Computed values

Compound	Space group	Functional	Wavenumber of the most intense Raman band [cm⁻¹]	Area fraction of the most intense Raman line in per cent	Raman efficiency of the strongest peak [×10⁻⁹ per cm per sr]	Total Raman scattering efficiency S [×10⁻⁹ per cm per sr]	Isotropic average of the electronic dielectric tensor
tetragonal lanthanum magnesium oxide La2MgO4	#139	r²SCAN	435	53	170	320	4.52